formula  space group  method  enthalpy of formation [eV atom⁻¹]
ZnCo6Hf5  Immm, #71  r²SCAN  -0.35